First-principles data

r2SCAN+rVV10 predicts that a KCl (100)/Sr3BiN (110) stack has a work of separation of 0.367 J/m², a shortest distance across of 2.88 Å and an interface dipole of -0.330 eV. r2SCAN+rVV10 predicts that Im-3m Cr(111) on Pm-3m NiAl(111), fit 4 has a work of separation of 5.58 J/m², a shortest distance across of 2.50 Å and a contact potential of -0.753 eV. r2SCAN+rVV10 with HSE06 band edges gives Pt (100)/MgO (100), coincidence cell 2 (remark: this method failed a lab check: a barrier's change between two metals on one substrate) an electron barrier of 4.21 eV and a hole barrier of 2.48 eV. DFT (r2SCAN) gives monoclinic Ca2PbTiO6 (space group P21/c) an electronic permittivity by r2SCAN of 5.32. DFT (r2SCAN) predicts that tetragonal Mg4Zn4TeSe5S2 (space group I-42m) has a volume of 24 Å³ per atom. DFT (PBEsol) predicts that hexagonal WNiP (space group P-62m) has a net moment of 0.0 μB per atom. r2SCAN+rVV10 gives Pm-3m LuMg(100) on Fm-3m NaCl(100) a shortest distance across of 2.84 Å and an interface dipole of 1.54 eV. r2SCAN+rVV10 with HSE06 band edges predicts that P-3m1 SnS2(0001) on I-42d AgAlTe2(101) has a valence offset (film less substrate) of -1.64 eV and a conduction offset (film less substrate) of -1.32 eV. r2SCAN+rVV10 gives a TlSe (110)/TlInSe2 (110) stack a work of separation of 0.643 J/m², a shortest distance across of 3.42 Å and an interface dipole of 0.0482 eV. r2SCAN+rVV10 gives Fm-3m NaF(100) on I-42d MgGeP2(110) a work of separation of 0.409 J/m², a shortest distance across of 1.94 Å and an interface dipole of -1.66 eV. r2SCAN+rVV10 gives a LaCu2 (10-11)/InGaO3 (11-20) stack (remark: this method failed a lab check: work of separation) a work of separation of 2.63 J/m². r2SCAN+rVV10 with HSE06 band edges gives Pm-3n Nb3Te(110) on R-3c Ga2O3(01-12) (remark: this method failed a lab check: a barrier's change between two metals on one substrate) an electron barrier of 1.12 eV and a hole barrier of 3.51 eV. r2SCAN+rVV10 with HSE06 band edges predicts that LaRh (010)/LiF (100) (remark: this method failed a lab check: a barrier's change between two metals on one substrate) has an electron barrier of 4.21 eV and a hole barrier of 7.64 eV. r2SCAN+rVV10 with HSE06 band edges gives a BaCl2 (001)/BaSi2O5 (100) junction a valence offset (film less substrate) of 0.0860 eV and a conduction offset (film less substrate) of -0.344 eV. DFT (r2SCAN) gives a (001)-oriented orthorhombic TiRu6Si5 surface (space group Cmmm) a work function of 4.8 eV. r2SCAN+rVV10 gives Fd-3m Si(100) on Cmc21 Bi2SiO5(100) a work of separation of 2.67 J/m², a shortest distance across of 1.66 Å and an interface dipole of 1.51 eV.